Calculations on NaAgCl6 (space group R-3) with rev-vdW-DF2 (remark: doubtful: it includes the strain energy of another functional's geometry) yield a formation energy of -0.53 eV/atom.

Calculations on W3SnS7Se (space group P3m1) with PET-OMat-S (machine-learned potential) (remark: doubtful: it includes the strain energy of another functional's geometry) yield a formation energy of -0.52 eV/atom.

Calculations on LiLuRuH6 (space group F-43m) with PBEsol yield a formation energy of -0.59 eV/atom.

With r2SCAN-L, we obtain for Hf4C2SiSn (space group P-6m2) (remark: doubtful: it includes the strain energy of another functional's geometry) a formation energy of -0.82 eV/atom.